DFT results

P21/c Hf$_{0.5}$Zr$_{0.5}$O$_{2}$ co-doped with 12.5% Gd on the cation sublattice and 6.25% F on the anion sublattice (zero stress, one Hf$_{14}$Zr$_{14}$Gd$_{4}$O$_{60}$F$_{4}$ special quasirandom structure (SQS)) was studied in r²SCAN+rVV10, where its density equals 7.903 g/cm³ and its effective polar phonon frequency equals 335 cm-1.
Randomly placed Al vacancies in Cu2Al3 (P-3m1) (6.0 per 100 lattice sites, or 10% of the Al sites) was studied in PBEsol, where its density equals 4.71 g/cm³ and its volume change from the perfect crystal with as many sites (uncertain by 0.5 points or more) equals -2.8 %.
ferroelectric orthorhombic Hf$_{0.5}$Zr$_{0.5}$O$_{2}$ (space group Pca21) with 3.12% of the anion sites occupied by N and 3.12% by F (zero stress, one Hf$_{16}$Zr$_{16}$O$_{60}$N$_{2}$F$_{2}$ special quasirandom structure (SQS)) was studied in r²SCAN+rVV10, where its density equals 8.236 g/cm³ and its effective polar phonon frequency equals 312 cm-1.
Within PBEsol, random substitution of aluminum by antimony in Al (No. 225) (N$_{defects}$/N$_{sites}$ = 12.0/100) (remark: a cell changed shape, which a film might not allow) is found to have a density of 3.58 g/cm³ and a volume change from the perfect crystal with as many sites (uncertain by 0.5 points or more) of 9.7 %.
Within r²SCAN+rVV10, Pca2₁ HfO$_{2}$ with Mg on 6.25% and W on 6.25% of the cation sites (zero stress, one Hf$_{28}$Mg$_{2}$W$_{2}$O$_{64}$ special quasirandom structure (SQS)) is found to have a density of 10.177 g/cm³ and an effective polar phonon frequency of 306 cm-1.
Within rev-vdW-DF2, solid Ga2(CH2SiMe3)4(OiPr)2 (CH2SiMe3 has SMILES C[Si](C)(C)[CH2-]) (molecular solid, P$\bar{1}$, 2 f.u. per primitive cell, assumed isostructural with the indium analogue) is found to have a density of 1.209 g/cm³.
P21/c ZrO$_{2}$ co-doped with 3.12% La and 3.12% Sc on the cation sublattice, charge-compensated by vacancies on 1.56% of O sites (zero stress, one Zr$_{30}$LaScO$_{63}$ special quasirandom structure (SQS)) was studied in r²SCAN+rVV10, where its density equals 5.781 g/cm³ and its effective polar phonon frequency equals 340 cm-1.
Within PBEsol, randomly placed Nb atoms on Ni sites in NiSi (Pnma) (6.2 per 100 lattice sites, or 12% of the Ni sites) (remark: a cell changed shape, which a film might not allow; not fully relaxed) is found to have a density of 6.07 g/cm³ and a volume change from the perfect crystal with as many sites (uncertain by 0.5 points or more) of 5.3 %.